DFT results

| crystal | space group | system | theory | result | measured |
|---|---|---|---|---|---|
| rock-salt ScN | Fm-3m | - | DFT-LDA | formation energy -2.3 eV per atom | formation enthalpy = -297.9 kJ/mol (NaCl type, 298 K) |
| Ta2NbC3 | P-3m1 | neutral interstitial N, supercell of 24 atoms | r2SCAN meta-GGA | density of states within about 0.4 eV of the Fermi level 0.299 states/eV per atom | - |